{"compound": "bare W(110) vs. amorphous Si3N4 (4.3 nm⁻² NH2, 4.3 nm⁻² NH)", "system": "initial uptake of bis(cyclopentadienyl)dimethylhafnium after the inhibitor bis(dimethylamino)dimethylsilane (100 Pa; a layer with a one-molecule gap in each cell wherever it stays), precursor at 10 Pa", "method": "transition-state theory on r²SCAN+rVV10 (no better than guessing on published processes)", "remark": "this method missed its lab check on sticking probabilities; first steps on ideal surfaces, not a film's selectivity; one patch of a glass that a learned potential made; the limits are for a further step that takes 1 s or no time; the slab has a lower form; this approach missed its lab check on selectivity; uptake on W(110) is rough", "lower bound on the orders of magnitude by which uptake is faster on W(110) than on Si3N4 at 250 °C": 3.2, "lower bound on the orders of magnitude by which uptake is faster on W(110) than on Si3N4 at 350 °C": 0.6, "upper estimate of log10 of the uptake rate on W(110) relative to Si3N4 at 250 °C": 7.9, "upper estimate of log10 of the uptake rate on W(110) relative to Si3N4 at 350 °C": 7.7}